Simulation summary

SCAN predicts that HfCrCN (space group R3m) (on the lattice of HfWCN) has a magnetic moment of 0.71 μB per atom.
DFT-PBEsol gives Ni3Al (space group P4/mmm) (on the lattice of Cu3Al) a magnetic moment of 0.18 μB per atom. In the lab, unstrained Ni3Al (Pm-3m) shows a saturation moment per atom of 0.0563 μB (magnetization measurement).